Computed values

[a mean-field microkinetic model on r2SCAN+rVV10//rev-vdW-DF2 (worse than guessing on published processes)] thermal ALD of NiSi with Ni(iPr-dad)2 precursor followed by Si₃H₈ co-reactant on NiSi(111) (Ni/Si termination), doses: 10 Pa for 2 s then 100 Pa for 10 s, with 5 s purges, iPr-dad: 1,4-diisopropyl-1,4-diazabutadiene (remark: this model missed its lab check; growth from the precursor alone may be false; the model has no sink for the precursor's carbon, so any that stays limits growth; no growth of NiSi, with solid Si3N4 favoured; that may be false, as this functional puts deposition too far uphill): net Ni growth per cycle (100 °C) = 0.00 atoms/nm², net Si growth per cycle (100 °C) = 0.00 atoms/nm², net Ni growth per cycle (200 °C) = 0.00 atoms/nm², net Si growth per cycle (200 °C) = 0.00 atoms/nm², net Ni growth per cycle (300 °C) = 0.00 atoms/nm², net Si growth per cycle (300 °C) = 0.00 atoms/nm²